First-principles data

formula & case & method & remark & result \\
\hline
aqueous [WOF$_3$(OH)(H$_2$O)] complex & geometry: distorted octahedral, multiplicity: 1 & ωB97M-V/SMD//B3LYP-D4 with no outer waters & - & intrinsic atomic orbital charge on W 2.28 e; mean intrinsic atomic orbital charge per F ligand -0.53 e; intrinsic atomic orbital charge on the oxo ligand -0.56 e; intrinsic atomic orbital charge on the hydroxide ligand -0.29 e; intrinsic atomic orbital charge on the water ligand 0.15 e; intrinsic atomic orbital charge on the most positive H 0.443 e \\
aqueous [WO2(HPO4)(OH)2(H2O)]²⁻ & distorted octahedral, singlet, ligand bound by 1 phosphoryl O, protonated at phosphoryl O; ligand, in any protonation state: phosphate & ωB97M-V/SMD//B3LYP-D4 with no outer waters & - & intrinsic atomic orbital charge on W 2.06 e; intrinsic atomic orbital charge on the HPO4 ligand -1.63 e; mean intrinsic atomic orbital charge per oxo ligand -0.76 e; mean intrinsic atomic orbital charge per hydroxide ligand -0.46 e; intrinsic atomic orbital charge on the water ligand 0.02 e; intrinsic atomic orbital charge on the most positive H 0.415 e \\
[WCl$_6$]⁻ dissolved in water & oct., spin mult. 2 & ωB97M-V/SMD//B3LYP-D4 with no outer waters & a structure keeps a stray imaginary mode & intrinsic atomic orbital charge on W 1.35 e; mean intrinsic atomic orbital charge per Cl ligand -0.39 e; spin population on W 0.88 \\
aqueous [WO(OH)2(H2O)3]²⁺ & distorted octahedral, singlet & ωB97M-V/SMD//B3LYP-D4 with no outer waters & - & intrinsic atomic orbital charge on W 2.18 e; mean intrinsic atomic orbital charge per hydroxide ligand -0.22 e; intrinsic atomic orbital charge on the oxo ligand -0.49 e; mean intrinsic atomic orbital charge per water ligand 0.25 e; intrinsic atomic orbital charge on the most positive H 0.472 e \\
aqueous [WF6(H2O)] & capped trigonal prismatic, singlet & ωB97M-V/SMD//B3LYP-D4 with no outer waters & - & intrinsic atomic orbital charge on W 2.54 e; mean intrinsic atomic orbital charge per F ligand -0.47 e; intrinsic atomic orbital charge on the water ligand 0.24 e; intrinsic atomic orbital charge on the most positive H 0.456 e \\
[WO$_2$(HPO$_4$)(H$_2$PO$_4$)(OH)(H$_2$O)]2− in water & distorted octahedral, singlet, ligand bound by 2 phosphoryl O, protonated at phosphoryl O ×3; ligand, in any protonation state: phosphate & ωB97M-V/SMD//B3LYP-D4 with no outer waters & - & intrinsic atomic orbital charge on W 2.06 e; intrinsic atomic orbital charge on the H2PO4 ligand -0.81 e; intrinsic atomic orbital charge on the HPO4 ligand -1.42 e; mean intrinsic atomic orbital charge per oxo ligand -0.73 e; intrinsic atomic orbital charge on the hydroxide ligand -0.43 e; intrinsic atomic orbital charge on the water ligand 0.06 e \\
[WO$_2$Cl$_2$(OH)$_2$]2− in water & geometry: distorted octahedral, multiplicity: 1 & ωB97M-V/SMD//B3LYP-D4 with no outer waters & - & intrinsic atomic orbital charge on W 1.95 e; mean intrinsic atomic orbital charge per Cl ligand -0.75 e; mean intrinsic atomic orbital charge per oxo ligand -0.75 e; mean intrinsic atomic orbital charge per hydroxide ligand -0.48 e; intrinsic atomic orbital charge on the most positive H 0.387 e \\